Simulation summary

Crystal, Space group, Theory, Mean Bader basin volume (Cu) [Å³], Mean Bader basin volume (Te) [Å³], Mean Bader basin volume (Cl) [Å³], Mean Bader basin volume (O) [Å³]
Cl₂Cu₂O₅Te₂, P-4, r2SCAN+U, 11.2, 18.7, 30.0, 13.4